DFT results

Task: estimate the HSE06 result for the (100) surface of CaNiAsN in P4/nmm (7.3 Å film).
Answer: vacuum work function 3.04 eV

Q: What does PET-MAD-S 1.6+D3(BJ) (machine-learned potential) give for ordered In0.75Ga0.25Se0.5S0.5 in Cm?
A: The arithmetic mean of the Voigt and Reuss shear moduli is 14.93 GPa, the aggregate Young's modulus Y (VRH) is 37.79 GPa and the Hill-averaged Poisson ratio is 0.266.